Formula  System  Method  Remark  Result
amorphous In-Ga-Zn oxide (In:Ga:Zn = 2:1:2)  In atom (neighbours O at 2.03, 2.14, 2.15 and 2.63 Å; H at 1.75 Å; nearest metal In at 2.99 Å; 1.75 Å from the defect) at an O vacancy holding one H (charge +1; as H on metal; the missing O was bonded to 2 In and 2 Zn; nearest metals In at 2.1 Å, In at 2.3 Å, Zn at 2.5 Å, Zn at 3.1 Å and In at 3.7 Å)  r²SCAN ΔSCF  not checked against measurements; a learned potential made the glass; without the cell's charged background, about 0.2 eV higher per unit of positive charge  core-level In 3d binding-energy shift (relative to its element's mean in the defect-free film) 0.01 eV
melt-quenched amorphous InGaZnO4 (quench rate 3 K/ps)  O atom (bonded to 2 In and 1 Zn at 1.89 to 2.06 Å) (the lower in coupling of 2 such), defect-free, melt-quenched sample 3  LAK on r²SCAN geometries  such values missed their lab check; a learned potential made the glass  quadrupole coupling C_Q of ¹⁷O 4.11 MHz
aqueous conversion of [Fe(CH5N)(H2O)5]³⁺ (octahedral, sextet, ligand bound by 1 amine N) to [Fe(CH5N)(H2O)6]³⁺ (pentagonal bipyramidal, sextet, ligand bound by 1 amine N)  balanced by liquid water; ligand, in any protonation state: methylamine  ωB97M-V/SMD//B3LYP-D4 with no outer waters  not checked against measurements  standard Gibbs energy change at 25 °C 39.1 kJ/mol
m-hafnium oxide  Ru at an interstitial site (Ru_{i}), minimum-energy configuration at every charge state  DFT (r2SCAN)  the spin is unsure; the supercell may bias an open shell's anisotropy; not checked against measurements  slope of the formation energy with tensile biaxial strain in the (001) plane (charge +2, Fermi level at the valence band top) -167 meV/%; slope of the formation energy with tensile strain under uniaxial stress along [100] (charge +2, Fermi level at the valence band top) -40 meV/%
CH3N(CH2)NH2 + O → CH3N(CH)NH2 + OH reaction with all species adsorbed on Ru(0001)  -  harmonic transition-state theory on rev-vdW-DF2  this method missed its lab check on barriers  log10 of the forward rate constant in s⁻¹ (200 °C, per site at unit coverages) -1.7; log10 of the forward rate constant in s⁻¹ (300 °C, per site at unit coverages) 0.9; log10 of the forward rate constant in s⁻¹ (400 °C, per site at unit coverages) 2.8; log10 of the backward rate constant in s⁻¹ (300 °C, per site at unit coverages) 5.0
LaCl3 surface with (10-10) orientation  reaction La* + 3 Cl* + PMe3(g) → La vacancy + LaCl3(PMe3)(g) at a top La atom (originally bonded to 8 Cl), 1.96 nm² surface cell  RPBE//r²SCAN+rVV10  not checked against measurements  overall reaction energy per atom removed 1.38 eV
bare tungsten(110)  trimethylaluminium adsorbed on a full inhibitor layer of aniline (bound by aniline → C6H6N* + ½ H2; 2.0 per nm²), less one molecule per cell,, 1.48 nm² supercell, gas pressure 10 Pa  transition-state theory on optB88-vdW//r²SCAN+rVV10  not checked against measurements; with estimated vibrations  log10 of the equilibrium fractional coverage by the intact molecule, ignoring reactions (250 °C) 0.0
V_O–F complex near the a-Al2O3/a-InGaZn4O7 interface  in the amorphous Al2O3, 1.9 Å away from interface 1  HISS  one site in one model; a lower structure may be missing; not checked against measurements  passivation reaction energy (negative if exothermic) exchanging atoms with F2 molecules (Fermi level at mid-gap of amorphous InGaZn4O7) -3.05 eV; passivation reaction energy (negative if exothermic) from HF, releasing 1/2 H2 (Fermi level at mid-gap of amorphous InGaZn4O7) -0.01 eV